monoclinic HfTi₂NiSi₄ in Pm, external pressure of 15 GPa
functional: PBEsol
V/N: 13.3 Å³ per atom